{"formula": "Q³ α-cristobalite SiO2(101) surface (4.9 SiOH nm⁻²)", "case": "band of the O-H stretch of OH bonded to Ru and Si (one mode per cell) at the reacting site before the step O-Ru(C5H5)* + H2O → O-Ru(OH)* + CpH (earlier: RuCp2 binds at O-H and loses Cp as CpH), 1.6 nm² cell", "xc": "r²SCAN+rVV10", "remark": "not checked against measurements", "infrared intensity I_⊥ (per cell, field perpendicular to the surface plane) [km/mol]": 8.0}